Compound, Case, Theory, ρ [g cm⁻³], Effective IR-active phonon frequency [cm-1]
Mg-doped polar orthorhombic Hf₀.₅Zr₀.₅O₂ (Pca2₁) with Mg on 9.38% of cation sites and charge-compensating vacancies on 4.69% of O sites, "fully relaxed, single Zr₁₅Hf₁₄Mg₃O₆₁ SQS", r2SCAN+rVV10, 7.676, 283
monoclinic (P21/c) ZrO2 with Ca on 3.12% of the cation sites and compensating vacancies on 1.56% of the O sites, "clamped to the polar phase's (001) plane at +3% biaxial strain, in its own lowest orientation, one quasi-random Zr31CaO63 cell", r2SCAN+rVV10, 5.620, 338